DFT results

Calculations on elpasolite-type K2NaGaF6 in Fm-3m with DFT (r2SCAN) yield an electrons per atom (filled shells, F 2p) of 5.7 and a band centre from the valence band top (filled shells, F 2p) of -1.05 eV. Calculations on BaInMg2Si in No. 107 with DFT (r2SCAN) yield an electrons per atom (filled shells, Ba 5p) of 6.0, a band centre from the Fermi level (filled shells, Ba 5p) of -13.82 eV, an electrons per atom (filled shells, In 5s) of 1.5, a band centre from the Fermi level (filled shells, In 5s) of -5.71 eV, an electrons per atom (filled shells, In 5p) of 3.3 and a band centre from the Fermi level (filled shells, In 5p) of -1.85 eV. Calculations on Br2PoPt in No. 11 with r2SCAN+rVV10 yield an electrons per atom (filled shells, Pt 5d) of 8.8, a band centre from the valence band top (filled shells, Pt 5d) of -3.04 eV, an electrons per atom (filled shells, Po 6p) of 3.4, a band centre from the valence band top (filled shells, Po 6p) of -3.89 eV, an electrons per atom (filled shells, Br 4p) of 5.4 and a band centre from the valence band top (filled shells, Br 4p) of -2.73 eV. Calculations on ScPtGaGe in Cmc21 with DFT (r2SCAN) yield an electrons per atom (filled shells, Ga 4p) of 2.4, a band centre from the Fermi level (filled shells, Ga 4p) of -4.29 eV, an electrons per atom (filled shells, Ge 4s) of 1.3, a band centre from the Fermi level (filled shells, Ge 4s) of -9.76 eV, an electrons per atom (filled shells, Ge 4p) of 2.9 and a band centre from the Fermi level (filled shells, Ge 4p) of -4.41 eV. With DFT (r2SCAN), we obtain for MoNiPtRh in No. 119 an electrons per atom (filled shells, Pt 5d) of 8.8 and a band centre from the Fermi level (filled shells, Pt 5d) of -4.38 eV. Calculations on D019 Co3Ti in No. 194 with DFT (r2SCAN) yield an electrons per atom (filled shells, Ti 3d) of 3.0, a band centre from the Fermi level (filled shells, Ti 3d) of -2.45 eV, an electrons per atom (filled shells, Co 3d) of 7.8 and a band centre from the Fermi level (filled shells, Co 3d) of -2.36 eV. Calculations on La7Ni16 in No. 121 with DFT (r2SCAN) yield an electrons per atom (filled shells, La 5d) of 2.5, a band centre from the Fermi level (filled shells, La 5d) of -2.76 eV, an electrons per atom (filled shells, La 4f) of 0.3, a band centre from the Fermi level (filled shells, La 4f) of -1.90 eV, an electrons per atom (filled shells, Ni 3d) of 8.9 and a band centre from the Fermi level (filled shells, Ni 3d) of -1.87 eV. With r2SCAN+rVV10, we obtain for TlBi2Br7 in P-1 an electrons per atom (filled shells, Tl 6s) of 2.0, a band centre from the valence band top (filled shells, Tl 6s) of -3.22 eV, an electrons per atom (filled shells, Tl 6p) of 0.8, an electrons per atom (filled shells, Bi 6s) of 2.0, a band centre from the valence band top (filled shells, Bi 6s) of -9.46 eV and an electrons per atom (filled shells, Bi 6p) of 2.0. With DFT (r2SCAN), we obtain for Al3PdZr2 in No. 166 an electrons per atom (filled shells, Zr 4d) of 3.1, a band centre from the Fermi level (filled shells, Zr 4d) of -1.70 eV, an electrons per atom (filled shells, Pd 4d) of 9.3, a band centre from the Fermi level (filled shells, Pd 4d) of -3.88 eV, an electrons per atom (filled shells, Al 3p) of 2.3 and a band centre from the Fermi level (filled shells, Al 3p) of -3.22 eV. Calculations on MAX-phase CGaMn2 with DFT (r2SCAN) yield an electrons per atom (filled shells, C 2p) of 3.4 and a band centre from the Fermi level (filled shells, C 2p) of -5.38 eV. Calculations on CoCu2Sc3 in No. 65 with DFT (r2SCAN) yield an electrons per atom (filled shells, Sc 3d) of 2.0, a band centre from the Fermi level (filled shells, Sc 3d) of -1.85 eV, an electrons per atom (filled shells, Co 3d) of 7.9, a band centre from the Fermi level (filled shells, Co 3d) of -1.92 eV, an electrons per atom (filled shells, Cu 3d) of 9.7 and a band centre from the Fermi level (filled shells, Cu 3d) of -3.36 eV. With r2SCAN+rVV10, we obtain for AuK2OTl in No. 11 an electrons per atom (filled shells, K 3p) of 5.9, a band centre from the valence band top (filled shells, K 3p) of -14.10 eV, an electrons per atom (filled shells, Au 5d) of 9.8, a band centre from the valence band top (filled shells, Au 5d) of -3.50 eV, an electrons per atom (filled shells, Tl 6s) of 1.5 and a band centre from the valence band top (filled shells, Tl 6s) of -5.53 eV. Calculations on InGa4Bi in P6/mmm with DFT (r2SCAN) yield an electrons per atom (filled shells, Ga 4p) of 2.0, a band centre from the Fermi level (filled shells, Ga 4p) of -3.83 eV, an electrons per atom (filled shells, Bi 6s) of 1.8, a band centre from the Fermi level (filled shells, Bi 6s) of -10.62 eV, an electrons per atom (filled shells, Bi 6p) of 2.7 and a band centre from the Fermi level (filled shells, Bi 6p) of -2.64 eV. Calculations on Pt9Sb2Zr in No. 123 with DFT (r2SCAN) yield an electrons per atom (filled shells, Zr 4d) of 2.9, a band centre from the Fermi level (filled shells, Zr 4d) of -4.01 eV, an electrons per atom (filled shells, Pt 5d) of 9.0, a band centre from the Fermi level (filled shells, Pt 5d) of -3.47 eV, an electrons per atom (filled shells, Sb 5s) of 1.7 and a band centre from the Fermi level (filled shells, Sb 5s) of -10.16 eV. Calculations on Nb2Pd8Ta in No. 12 with DFT (r2SCAN) yield an electrons per atom (filled shells, Ta 5d) of 3.7, a band centre from the Fermi level (filled shells, Ta 5d) of -3.15 eV, an electrons per atom (filled shells, Nb 4d) of 4.1, a band centre from the Fermi level (filled shells, Nb 4d) of -2.91 eV, an electrons per atom (filled shells, Pd 4d) of 9.2 and a band centre from the Fermi level (filled shells, Pd 4d) of -3.58 eV. With r2SCAN+U, we obtain for Cl2MnO6Rb2V2 in No. 45 an electrons per atom (filled shells, O 2p) of 4.8, a band centre from the valence band top (filled shells, O 2p) of -3.22 eV, an electrons per atom (filled shells, Cl 3p) of 5.7 and a band centre from the valence band top (filled shells, Cl 3p) of -1.86 eV. With DFT (r2SCAN), we obtain for Co2GaInMn2Ni2 in No. 115 an electrons per atom (filled shells, Ga 4p) of 2.8 and a band centre from the Fermi level (filled shells, Ga 4p) of -3.73 eV. With r2SCAN+rVV10, we obtain for As2Ba2Be in No. 72 an electrons per atom (filled shells, Ba 5p) of 6.0, a band centre from the valence band top (filled shells, Ba 5p) of -13.43 eV, an electrons per atom (filled shells, As 4s) of 1.6, a band centre from the valence band top (filled shells, As 4s) of -9.76 eV, an electrons per atom (filled shells, As 4p) of 4.5 and a band centre from the valence band top (filled shells, As 4p) of -1.76 eV. With DFT (r2SCAN), we obtain for AuLaY in No. 129 an electrons per atom (filled shells, Au 5d) of 9.5 and a band centre from the Fermi level (filled shells, Au 5d) of -5.02 eV. With DFT (r2SCAN), we obtain for PdPt14Sb in No. 65 an electrons per atom (filled shells, Pd 4d) of 9.3, a band centre from the Fermi level (filled shells, Pd 4d) of -3.01 eV, an electrons per atom (filled shells, Pt 5d) of 8.9, a band centre from the Fermi level (filled shells, Pt 5d) of -3.31 eV, an electrons per atom (filled shells, Sb 5s) of 1.6 and a band centre from the Fermi level (filled shells, Sb 5s) of -10.41 eV. With DFT (r2SCAN), we obtain for MgMnPtO6 in P-31c an electrons per atom (filled shells, Mn 3d) of 4.8, a band centre from the Fermi level (filled shells, Mn 3d) of -3.89 eV, an electrons per atom (filled shells, Pt 5d) of 7.3, a band centre from the Fermi level (filled shells, Pt 5d) of -4.83 eV, an electrons per atom (filled shells, O 2p) of 4.9 and a band centre from the Fermi level (filled shells, O 2p) of -3.49 eV. Calculations on NiRh4V3 in No. 51 with DFT (r2SCAN) yield an electrons per atom (filled shells, V 3d) of 3.8, a band centre from the Fermi level (filled shells, V 3d) of -2.10 eV, an electrons per atom (filled shells, Ni 3d) of 8.8, a band centre from the Fermi level (filled shells, Ni 3d) of -1.93 eV, an electrons per atom (filled shells, Rh 4d) of 8.3 and a band centre from the Fermi level (filled shells, Rh 4d) of -3.21 eV. With DFT (r2SCAN), we obtain for FeTe2 in No. 205 an electrons per atom (filled shells, Fe 3d) of 6.6, a band centre from the Fermi level (filled shells, Fe 3d) of -3.11 eV, an electrons per atom (filled shells, Te 5s) of 1.9, a band centre from the Fermi level (filled shells, Te 5s) of -11.81 eV, an electrons per atom (filled shells, Te 5p) of 4.4 and a band centre from the Fermi level (filled shells, Te 5p) of -3.53 eV. Calculations on AgBa2Cu in No. 38 with DFT (r2SCAN) yield an electrons per atom (filled shells, Ba 5p) of 6.0, a band centre from the Fermi level (filled shells, Ba 5p) of -14.42 eV, an electrons per atom (filled shells, Cu 3d) of 9.9, a band centre from the Fermi level (filled shells, Cu 3d) of -2.68 eV, an electrons per atom (filled shells, Ag 4d) of 9.9 and a band centre from the Fermi level (filled shells, Ag 4d) of -5.10 eV. Calculations on CaCdO7P2 in No. 2 with DFT (r2SCAN) yield an electrons per atom (filled shells, Cd 4d) of 10, a band centre from the valence band top (filled shells, Cd 4d) of -5.89 eV, an electrons per atom (filled shells, P 3p) of 1.1, a band centre from the valence band top (filled shells, P 3p) of -5.15 eV, an electrons per atom (filled shells, O 2p) of 5.1 and a band centre from the valence band top (filled shells, O 2p) of -2.80 eV. Calculations on La5O12Sn2 in No. 12 with DFT (r2SCAN) yield an electrons per atom (filled shells, La 5d) of 1.1, a band centre from the Fermi level (filled shells, La 5d) of -1.68 eV, an electrons per atom (filled shells, La 4f) of 0.2, a band centre from the Fermi level (filled shells, La 4f) of -0.89 eV, an electrons per atom (filled shells, Sn 5s) of 0.7 and a band centre from the Fermi level (filled shells, Sn 5s) of -5.68 eV. With DFT (r2SCAN), we obtain for Na2O7TeU in No. 40 an electrons per atom (filled shells, Te 5p) of 1.2, a band centre from the valence band top (filled shells, Te 5p) of -5.38 eV, an electrons per atom (filled shells, O 2p) of 4.8 and a band centre from the valence band top (filled shells, O 2p) of -2.32 eV. With DFT (r2SCAN), we obtain for HfPtZn in No. 189 an electrons per atom (filled shells, Hf 5d) of 3.2, a band centre from the Fermi level (filled shells, Hf 5d) of -2.82 eV, an electrons per atom (filled shells, Pt 5d) of 9.0, a band centre from the Fermi level (filled shells, Pt 5d) of -4.07 eV, an electrons per atom (filled shells, Zn 3d) of 9.9 and a band centre from the Fermi level (filled shells, Zn 3d) of -7.35 eV. Calculations on SbSn2Ti8 in No. 12 with DFT (r2SCAN) yield an electrons per atom (filled shells, Sb 5s) of 1.5, a band centre from the Fermi level (filled shells, Sb 5s) of -10.54 eV, an electrons per atom (filled shells, Sb 5p) of 3.8 and a band centre from the Fermi level (filled shells, Sb 5p) of -3.92 eV. With DFT (r2SCAN), we obtain for Y2Mg2Cu in Ibam an electrons per atom (filled shells, Y 4d) of 2.4, a band centre from the Fermi level (filled shells, Y 4d) of -1.28 eV, an electrons per atom (filled shells, Cu 3d) of 9.8 and a band centre from the Fermi level (filled shells, Cu 3d) of -3.35 eV. Calculations on Ga4Ni2Zr3 in No. 12 with DFT (r2SCAN) yield an electrons per atom (filled shells, Zr 4d) of 3.0, a band centre from the Fermi level (filled shells, Zr 4d) of -2.02 eV, an electrons per atom (filled shells, Ni 3d) of 8.8, a band centre from the Fermi level (filled shells, Ni 3d) of -2.16 eV, an electrons per atom (filled shells, Ga 4s) of 1.1 and a band centre from the Fermi level (filled shells, Ga 4s) of -6.87 eV. With DFT (r2SCAN), we obtain for AgAlSc2 in No. 123 an electrons per atom (filled shells, Sc 3d) of 1.9, a band centre from the Fermi level (filled shells, Sc 3d) of -1.73 eV, an electrons per atom (filled shells, Ag 4d) of 9.7, a band centre from the Fermi level (filled shells, Ag 4d) of -5.36 eV, an electrons per atom (filled shells, Al 3p) of 2.6 and a band centre from the Fermi level (filled shells, Al 3p) of -2.40 eV.